Simulation summary

GGA-PBE gives gallium aluminum arsenide (Ga5AlAs6) in Cm, no. 8 an effective mass of electrons of 0.03 m0. LDA predicts that InAlN2 in R3m has a calculated energy band gap of 0.83 eV. Experimentally, Al0.5In0.5N (alloy, wurtzite, P63mc) has an optical gap of 2.56 eV (film, sputtered on sapphire, degenerate n-type 10^20-10^21 cm-3, Burstein-Moss shifted). HSE06@PBE predicts that wurtzite ZnSe ((0001) biaxial strain, ε_∥ = +2%, ε_⊥ = 0) has a calculated energy band gap of 2.27 eV. Measurements on unstrained ZnSe (wurtzite, P63mc) find a band gap of 2.8 eV (300 K, direct). PBE+D3(BJ) predicts that LuNbP2I2 in Pm, no. 6 (biaxial ε_∥ = +3%, (100) plane) (remark: doubtful) has an effective mass of electrons of 1.10 m0.